| Formula | Symmetry | System | Theory | Density of states within about 0.4 eV of the Fermi level [states/eV per atom] |
|---|---|---|---|---|
| Ta5Nb2MoC8 | C2/m | Ti substituting for Ta (site 1 of 4), 1 in 10 | MVS | 0.311 |
| tetragonal Ta2Nb | I4/mmm, No. 139 | neutral V_Ta, periodic cell with 27 atoms | hybrid DFT (HSE06) | 1.069 |